Computed values

According to DFT (PBEsol), Al3P2As (No. 25) (+1.2% shear deformation between [001] and [100]) has an electron band mass of 0.30 m_e.